DFT results

near-interface oxygen vacancy in a-Al₂O₃/a-InGaZn₄O₇, 0.1 Å into the amorphous Al2O3 from interface 1; HISS (remark: one site in one model; a nearby site is lower; a lower state of another sort isn't counted; a lower structure may be missing; the same calculation in HSE06 missed its lab check); transition level above valence band of amorphous InGaZn4O7 (+2/0) 3.31 eV
N on O's site near the interface of amorphous HfO2 on amorphous InGaZn4O7, 6.7 Å into the amorphous InGaZn4O7 from interface 1; r²SCAN (remark: one site in one model; a metastable level in HSE06; the glass itself may hold the carrier; includes a wider rearrangement of the stack; the same calculation in HSE06 missed its lab check); transition level above valence band of amorphous InGaZn4O7 (+1/0) 0.70 eV